DFT results

| Crystal | Space group | System | Theory | Remark | Result |
|---|---|---|---|---|---|
| Mg3Ga2O6 | R3m | - | r2SCAN+D3(BJ)-ATM | - | heat of formation -2.5 eV per atom |
| monoclinic Cu2CoCrO4 | C2/m, no. 12 | - | HSE06 | - | magnetic moment per atom 0.0 μB per atom |
| rhombohedral NaLiCo2O4 | R-3m, no. 166 | (2+2) SL | PBEsol | - | average lattice thermal conductivity at 300 K 23.11 W m⁻¹ K⁻¹; in-plane (⊥ c) lattice thermal conductivity at 300 K 31.88 W m⁻¹ K⁻¹; lattice thermal conductivity parallel to c (300 K) 5.561 W m⁻¹ K⁻¹; average κL at 300 K (isotopically pure) 23.33 W m⁻¹ K⁻¹ |
| orthorhombic ZrTi2O | Cmmm, no. 65 | - | MACE-MPA-0 (machine-learned potential) | - | volume per atom 15 Å3/atom |
| GeO | Imm2 | at 4 GPa | LDA | - | wavenumber of the lowest-lying optical phonon at the Brillouin zone centre (negative if imaginary) 129.1 cm⁻¹ |
| Sr3Ca3GeO8 | C2/m | - | r2SCAN+D3(BJ)-ATM | - | effective mass of electrons 0.41 m0 |
| tetragonal Mo2Ni | I4/mcm, no. 140 | - | BEEF-vdW | - | density of states within about 0.2 eV of the Fermi energy 1.105 states/eV per atom; G_Hill 88.98 GPa; modulus of elasticity (Hill average) 237.1 GPa; C11 345.3 GPa; C12 206.8 GPa; C13 165.5 GPa |
| IrPtAl2 | Cmme | - | LDA | - | volume per atom 14 Å3/atom |
| YGaAlN3 | P63mc | on the lattice of ScGaAlN3 | r2SCANh | - | calculated smallest direct gap 3.800 eV |
| rhombohedral aluminum monotelluride | R3m, no. 160 | 1.5 GPa | r2SCAN+D3(BJ) | - | calculated smallest direct gap 2.274 eV |
| monoclinic Ca2Al4SeS7 | Pm, no. 6 | - | PET-OMAD-S (machine-learned potential) | - | compression modulus 41 GPa |
| hcp indium | - | relaxed from Cmcm | HSE06 | doubtful: it includes the strain energy of another functional's geometry | energy relative to the I4/mmm phase 5.16 meV per atom |
| NbAl2C2 | R-3m | - | OFR2 | - | density of states within about 0.2 eV of the Fermi energy 0.262 states/eV per atom |
| InGa5BAs7 | R3m | -1.5% uniaxial strain along [0001] | HSE06 | - | calculated VBM–CBM gap 0.2 eV |
| Li3BrICl | Cc | +0.75% biaxial strain in the (100) plane | HSE06 | - | calculated VBM–CBM gap 5.5 eV |
| trigonal GeZr2S3Se3 | P3m1, no. 156 | (10-10) in-plane biaxial strain of +0.75% | LDA | - | volume per atom 22 Å3/atom |
| monoclinic AgGeSeS2 | C2/m, no. 12 | - | rVV10 | - | volume per atom 24 Å3/atom |
| BaPbSSe | R3m | - | WC | - | calculated smallest direct gap 1.599 eV |
| trigonal Ti2ZrS4Se2 | P3m1, no. 156 | - | rVV10 | - | volume per atom 22 Å3/atom |
| monoclinic SrCa3Pt4Ga2 | C2, no. 5 | - | PBEsol | - | longitudinal sound speed in the polycrystalline material 3.912 km s⁻¹; transverse wave speed cT in a polycrystalline solid 2.058 km s⁻¹; Debye temperature (elastic) 247.2 K |
| Zn2STe | P3m1 | - | optB88-vdW | - | volume per atom 25 Å3/atom |
| cubic ScCdNi4 | F-43m, no. 216 | - | r2SCAN+SOC | - | calculated VBM–CBM gap 0.0 eV |
| rhombohedral CsBiS2 | R3m, no. 160 | - | PBEsol+D3(BJ) | - | volume per atom 28 Å3/atom |
| tetragonal sodium hydrogen sulfide | I4/m, no. 87 | (001) in-plane biaxial strain of -2.4% | PBE0 | - | calculated smallest direct gap 4.711 eV |
| ZnSnSb2 | I-42d | -2% uniaxial strain along [110] | PBEsol | - | wavenumber of the lowest-lying optical phonon at the Brillouin zone centre (negative if imaginary) 42.19 cm⁻¹ |
| monoclinic cadmium metastannate | C2/m, no. 12 | - | MVS | doubtful | hole effective mass mh* harmonically averaged over directions 1.681 m0 |
| SrCaAu2Ag2 | C2/m | - | r2SCAN | - | density of states within about 0.4 eV of the Fermi energy 0.329 states/eV per atom; Γ-point frequency of the computational cell's topmost phonon branch 187.1 cm⁻¹ |
| rhombohedral La2PtAl3 | R-3m, no. 166 | - | r2SCAN | - | ρλ figure of merit for c-axis transport 14.33 10⁻¹⁶ Ω m² |
| hexagonal Ti4N2AsSb | P-6m2, no. 187 | - | PBEsol | - | compression modulus 174 GPa |
| monoclinic La4S2TeSeH4 | C2/m, no. 12 | - | r2SCAN+D3(BJ) | - | hole effective mass mh* harmonically averaged over directions 0.758 m0 |
| rhombohedral Sn2Ge2SSe3 | R3m, no. 160 | - | HSEsol | - | calculated smallest direct gap 0.385 eV |
| rhombohedral Cd6HgS6Se | R3m, no. 160 | - | r2SCAN | - | volume per atom 26 Å3/atom |